With r2SCAN meta-GGA, we obtain for a Ga atom (bonded to 5 O; 3.27 Å from the defect) at interstitial H (charge +1; as a hydroxyl; nearest metals In at 2.6 Å, In at 2.8 Å, In at 2.8 Å, Ga at 3.3 Å and In at 3.6 Å) in non-crystalline In-Ga oxide of metal composition In:Ga = 2:1 (remark: not checked against measurements; a learned potential made the glass; without the cell's charged background, about 0.2 eV higher per unit of positive charge; with the core hole its sign may differ) a Ga 1s XPS binding energy shift (initial-state approximation) referenced to the mean of all Ga sites in the defect-free film of -0.39 eV and a change in the atom's initial-state Ga 1s binding energy on introducing the defect of -0.10 eV.